First-principles data

Calculations on Ni_i in Si2ON2 (No. 36) with r2SCAN meta-GGA (remark: a lower state may be missing) yield a m_loc(Ni), q = +1, PAW-sphere projection of 0.94 Bohr magnetons and a m_loc(Ni), q = -1, PAW-sphere projection of 0.54 Bohr magnetons.